monoclinic HfO2, niobium dopant on a hafnium site complexed with a strontium dopant on a hafnium site, charge 0, spin 1/2, about C1 symmetry, nucleus: Nb with 7 O at 1.83 to 2.27 Å, part of the defect, 3.87 Å from the atom with the most spin by r2SCAN on HSE06 geometries (remark: transition-metal guests' couplings missed their lab check; this charge is never the stable one; in a test radical the isotropic part was over 25% off the all-electron value) -> A_iso(⁹³Nb) -0.38 MHz, dipolar ⁹³Nb hyperfine coupling T (A∥ = A_iso + 2T) 0.22 MHz